tetragonal Ba2S3 in I41md by r2SCAN -> shear modulus 16 GPa, Young's modulus E 41 GPa
zinc monoxide, (10-10)-oriented surface by r2SCAN -> surface energy σ 1.1 J m⁻²
film of rhombohedral GeTe(11-20) on rhombohedral RbNdS2(10-14) by r2SCAN+rVV10 -> work per unit area to separate the interface into two free surfaces 0.409 J m⁻², minimum interfacial distance 2.53 Å, potential step due to the interface dipole 1.20 eV
film of tetragonal Bi2O2Se(112) on monoclinic TiS3(101) by r2SCAN+rVV10 -> work per unit area to separate the interface into two free surfaces 0.384 J m⁻², minimum interfacial distance 2.92 Å, potential step due to the interface dipole -0.281 eV
SnS on ZrNI by HSE06 with r2SCAN's spin-orbit shift -> theoretical band gap E_g of ZrNI 1.17 eV, theoretical band gap E_g of SnS 2.13 eV
F-43m BeSe(100) on R-3m BaTiF6(10-10) by r2SCAN+rVV10 with HSE06 band edges -> VBM of BeSe relative to BaTiF6 5.93 eV, CBM of BeSe relative to BaTiF6 2.63 eV
monoclinic CaGa4O7 in C2/c by r2SCAN -> calculated density 4.41 g cm⁻³, E_hull (compound itself excluded from the hull) -2 meV per atom, atomisation energy per atom 5.08 eV per atom
Bi2Te2S on GaSe by r2SCAN+rVV10 with HSE06 band edges -> CBM of Bi2Te2S relative to GaSe -1.53 eV
Tm10In3Bi3 in P-62m by r2SCAN (remark: 4f moments left out; the magnetic order is undecided) -> net magnetization 0.1 Bohr magnetons per atom
P2/c YTaO4(001) on P63mc ZnO(11-20) by r2SCAN+rVV10 with HSE06 band edges -> VBM of YTaO4 relative to ZnO -0.561 eV, CBM of YTaO4 relative to ZnO 2.55 eV
PbO on In2Se3-down by HSE06 with r2SCAN's spin-orbit shift -> theoretical band gap E_g of In2Se3-down 1.50 eV, theoretical band gap E_g of PbO 3.56 eV
SiO2(101) (I-42d) on α-SeO2(100) by r2SCAN+rVV10 with HSE06 band edges -> VBM of SiO2 relative to SeO2 -1.24 eV, CBM of SiO2 relative to SeO2 1.57 eV